Computed values

formula	space group	functional	net spin moment [μB/atom]
YFe3AlSi	P63/mmc	DFT (PBE)	0.74